First-principles data

Compound	Space group	Case	Method	Result
Al2AcGe2	#139	-	r2SCAN	G 23 GPa; modulus of elasticity in tension 62 GPa
Al5MoBC3	#156	no spin	r2SCAN	cell volume per atom 11.8 Å3/atom
AuRbSe2	#10	-	r2SCAN+rVV10	G 12 GPa; modulus of elasticity in tension 31 GPa
YAuGe	P63mc	-	PBEsol	magnetic moment per atom 0.00 Bohr magnetons per atom